tetragonal Ce2Co2TiGeH2 (space group P4mm, #99) by PBEsol+SOC -> magnetic moment 0.06 μB per atom